Calculated properties

crystal, system, method, result
Al(CH3CH(CH2)CH3)(dmap) adsorbed on Al-terminated NiAl(100), dmap: 1-dimethylamino-2-propoxide, rev-vdW-DF2, shortest bond from adsorbate Al to surface Al 2.66 Å; shortest bond from adsorbate O to surface Al 1.87 Å; shortest bond from adsorbate N to surface Al 2.21 Å; Al-C bond length within the adsorbate 2.00 Å; longest C-C bond length within the adsorbate 1.54 Å; Al-O bond length within the adsorbate 1.93 Å
AlH(CH₃)₂ on Al-terminated Al₃Ti(110) with 17.1 preadsorbed Al atoms per nm², 1.4 nm² of surface per periodic cell, rev-vdW-DF2, shortest bond from adsorbate Al to surface Al 2.69 Å; shortest bond from adsorbate H to surface Al 1.74 Å; Al-C bond length within the adsorbate 1.97 Å; Al-H bond length within the adsorbate 1.75 Å
Al(acac)Cl₂ adsorbed on Al-terminated Ni₂Al₃(101̄1), acac: acetylacetonate, rev-vdW-DF2, shortest bond from adsorbate Al to surface Al 2.84 Å; shortest bond from adsorbate O to surface Al 1.87 Å; shortest bond from adsorbate C to surface Al 2.16 Å; shortest bond from adsorbate Cl to surface Al 2.29 Å; longest C-C bond length within the adsorbate 1.52 Å; longest Al-O bond length within the adsorbate 1.94 Å
Al(CH3)2Cl adsorbed on Al-terminated RuAl(100) precovered with 1.9 chd per nm², "1.61 nm² cell, chd: 1,3-cyclohexadiene", rev-vdW-DF2, shortest bond from adsorbate Al to surface Al 2.60 Å; shortest bond from adsorbate Al to surface Ru 2.60 Å; shortest bond from adsorbate C to surface Al 2.27 Å; shortest bond from adsorbate Cl to surface Al 2.40 Å; longest Al-C bond length within the adsorbate 2.10 Å; Al-Cl bond length within the adsorbate 2.34 Å